When Ti4N3 in R-3m is calculated with r2SCAN meta-GGA, the average volume per atom is 10.7 Å³ per atom.

When ZnGa2GeN4 in Pmn21 is calculated with r²SCAN+rVV10, the average volume per atom is 11.3 Å³ per atom.

We ran r2SCAN meta-GGA on Th6Sn2As in P-62m and found that its average volume per atom is 30.4 Å³ per atom.

We ran r²SCAN+rVV10 on Sc5Te4 in I4/m and found that its average volume per atom is 26.8 Å³ per atom.